Simulation summary

formula & symmetry & system & method & result & expt. \\
\hline
Na$_{2}$NiCl$_{6}$ & No. 225 & - & DFT-PBE & calculated minimum vertical gap between the valence and conduction bands 0.39 eV & - \\
ScVAl$_{4}$ & No. 216 & ISPIN = 1 & DFT (r2SCAN) & volumetric mass density 3.48 g/cc; cohesion energy 4.13 eV per atom; D(E$_{F}$) 0.08 per eV per atom & - \\
CsCoO$_{2}$ & No. 64 & - & r²SCAN+U & enthalpy of formation -1.41 eV per atom & - \\
Rb$_{2}$SF$_{6}$ & No. 7 & - & hybrid DFT (HSE06) & calculated minimum vertical gap between the valence and conduction bands 6.73 eV & - \\
cobalt dichloride & No. 137 & - & r²SCAN+U & net magnetization 0.00 μB per atom & - \\
molybdic oxide & No. 173 & - & DFT (r2SCAN) & volumetric mass density 4.89 g/cc; signed distance to the hull of all other phases (positive above) 52 meV/atom; cohesion energy 5.56 eV per atom & MoO3 (orthorhombic layer structure, Pbnm, Pnma): density 4.709 g/cm³ (298 K, from lattice parameters); MoO3 (rhombic, Pnma): cohesive energy 5.5367 eV per atom (0 K) \\
GaAl$_{4}$As$_{5}$ & No. 4 & - & r²SCAN+rVV10 & enthalpy of formation -0.56 eV per atom & - \\
Lu$_{2}$Hf$_{5}$O$_{13}$ & No. 1 & - & DFT-PBE & volumetric mass density 10.08 g/cc; cohesion energy 7.52 eV per atom & - \\
RbIrTaO$_{6}$ & No. 44 & - & r²SCAN+rVV10 & largest atom-resolved magnetic moment 1.01 μ_B; μ_0M_s 0.00 T; FM stabilisation energy against the most favourable competing order -12 meV per magnetic atom & - \\
RbCrI$_{3}$ & No. 14 & - & r²SCAN+rVV10 & largest atom-resolved magnetic moment 3.69 μ_B; μ_0M_s 0.00 T; FM stabilisation energy against the most favourable competing order -2 meV per magnetic atom & - \\
TlSn2Br5 & I4/mcm & - & HSE06+D3 & calculated band gap 3.00 eV & - \\
TiV$_{2}$Cl$_{6}$ & No. 12 & - & r²SCAN+rVV10 & volumetric mass density 3.20 g/cc; signed distance to the hull of all other phases (positive above) -3 meV/atom; cohesion energy 4.32 eV per atom & - \\
anti-CdI2-type dititanium monoxide & No. 164 & - & r²SCAN+rVV10 & volume per atom 12.0 A^3/atom & - \\
silver cobalt manganese selenide AgCoMn2Se4 & I-4, No. 82 & - & DFT (r2SCAN) & enthalpy of formation -0.55 eV per atom & - \\
chromium orthoniobate & No. 65 & - & r²SCAN+U+rVV10 & volumetric mass density 5.36 g/cc; signed distance to the hull of all other phases (positive above) 28 meV/atom & - \\
perovskite calcium hafnium sulfide & - & - & DFT (r2SCAN) & volumetric mass density 4.78 g/cc; signed distance to the hull of all other phases (positive above) 30 meV/atom; cohesion energy 5.50 eV per atom & - \\